Task: estimate the rev-vdW-DF2 result for the band of the Si-H stretch of SiH bonded to three Si (one mode per cell) at the reacting site after the step SiH3* → SiH* + H2(g) (at two bonded surface atoms (Si-SiH3 and Si-H)) on otherwise H-covered Si(110) (1.3 nm² cell) (remark: the product may have lower forms).
Answer: mean length of the stretching bonds 1.505 Å

Task: estimate the DFT (PBEsol) result for the band of the Si-O stretch of O bonded to Hf and Si (mixed with the Hf-O stretch of O bonded to Hf and Si; one mode per cell) at the reacting site before the step Hf-O-H* + HfCl4 → Hf-O-HfCl3* + HCl (earlier: HfCl4 binds at O-H and loses Cl as HCl, then H2O replaces the grafted group's Cl with OH, releasing HCl (three times)) on α-cristobalite SiO2(101) with 4.9 single silanols per nm² (1.6 nm² cell).
Answer: mean length of the stretching bonds 1.619 Å